Simulation summary

At the DSH level, the sodium magnesium zirconium telluride Na₂MgZrTe₄ (No. 10) shows a theoretical band gap of 0.91 eV.

At the DFT (PBEsol) level, Lu₃O₄ScSe₃ (No. 38) shows a GH of 38.35 GPa, a Young's modulus E in the Hill approximation of 102.1 GPa, a VRH Poisson's ratio of 0.331, a longitudinal sound velocity vl (polycrystalline) of 4.329 km s⁻¹, a transverse elastic wave velocity in the polycrystal of 2.177 km s⁻¹ and a Debye temperature from elastic wave velocities of 287.0 K.